We ran HSE06+SOC on the interface of InGaP (93.75% In) with GaAs, coherently strained to (001)-oriented GaAs and found that its electron barrier from the first layer into the second is 0.150 eV, its hole barrier from the first layer into the second is -0.300 eV, its calculated first layer's gap is 1.45 eV and its calculated second layer's gap is 1.30 eV.
When a (112̄0)-oriented Bi₄Se₃S₃ surface in R3m is calculated with r2SCAN+rVV10, the surface energy is 0.6 J/m2.
We ran r2SCAN+rVV10 on SiGe(110) on a CuInO₂(112̄0) substrate and found that its work of separation is 1.84 J/m², its shortest distance across is 1.69 Å and its interface dipole is 0.892 eV.
We ran HSE06+SOC on the interface of InAs with InGaAs (81.25% In), coherently strained to (001)-oriented InP and found that its electron barrier from the first layer into the second is 0.0508 eV, its hole barrier from the first layer into the second is 0.0521 eV, its calculated first layer's gap is 0.319 eV and its calculated second layer's gap is 0.421 eV.
When TaO₂(100) on a CuGaSe₂(103) substrate is calculated with r2SCAN+rVV10 (remark: this method failed a lab check: work of separation), the work of separation is 0.798 J/m².
We ran r2SCAN+rVV10 on Ru(0001) on N-ended TaN(0001) (tungsten carbide structure) and found that its work of separation is 3.74 J/m², its work of adhesion (at most twice the metal's surface energy) is 3.74 J/m², its contact angle is 81.1 degrees and its spacing is 1.70 Å.
When Pnma GdGaO3(100) on Ia-3 Gd2O3(110) is calculated with r2SCAN+rVV10 with HSE06 band edges (remark: 4f levels left out), the valence offset (film less substrate) is -0.745 eV and the conduction offset (film less substrate) is -0.314 eV.
When the interface of InAs with AlAsSb (75% Sb), coherently strained to (110)-oriented GaSb is calculated with HSE06+SOC, the electron barrier from the first layer into the second is 1.32 eV, the hole barrier from the first layer into the second is -0.116 eV, the calculated first layer's gap is 0.253 eV and the calculated second layer's gap is 1.46 eV.
When Pm-3m NdZn(111) on Pmc21 AlInN2(100) [wurtzite (11-20)], fit 2 is calculated with r2SCAN+rVV10 with HSE06 band edges (remark: this method failed a lab check: a barrier's change between two metals on one substrate; 4f levels left out), the electron barrier is 0.822 eV and the hole barrier is 1.69 eV.
When a CaS(100)/BaTe₃(001) junction is calculated with r2SCAN+rVV10 with HSE06 band edges, the valence offset (film less substrate) is 0.673 eV and the conduction offset (film less substrate) is 2.69 eV.
When the interface of Zn₀.₈₇₅Mg₀.₁₂₅Se₀.₁₂₅Te₀.₈₇₅ with Cd₀.₈₁₂₅Mg₀.₁₈₇₅S₀.₁₈₇₅Se₀.₈₁₂₅, coherently strained to (001)-oriented InP is calculated with HSE06+SOC, the electron barrier from the first layer into the second is -1.19 eV, the hole barrier from the first layer into the second is 1.01 eV, the calculated first layer's gap is 1.99 eV and the calculated second layer's gap is 1.81 eV.
We ran r2SCAN+rVV10 on I41/amd Sn(110) on Cmmm Nb5B6(010) and found that its work of separation is 3.29 J/m², its shortest distance across is 2.82 Å and its contact potential is 0.450 eV.
We ran r2SCAN+rVV10 with HSE06 band edges on Pd₃B(001)/NdRhO₃(100) (remark: this method failed a lab check: a barrier's change between two metals on one substrate; 4f levels left out) and found that its electron barrier is 0.981 eV and its hole barrier is 1.28 eV.
When In0.625Ga0.375As/In0.4375Al0.5625As on In0.375Al0.625As(001) is calculated with HSE06+SOC, the electron barrier from the first layer into the second is 0.682 eV, the hole barrier from the first layer into the second is 0.364 eV, the calculated first layer's gap is 0.557 eV and the calculated second layer's gap is 1.60 eV.
When NiMnSb(100) on a RbH(100) substrate is calculated with r2SCAN+rVV10 (remark: this method failed a lab check: work of separation), the work of separation is 1.71 J/m².
When RuAl(110) on an Y₂O₃(110) substrate is calculated with r2SCAN+rVV10, the shortest distance across is 1.86 Å and the interface dipole is 2.39 eV.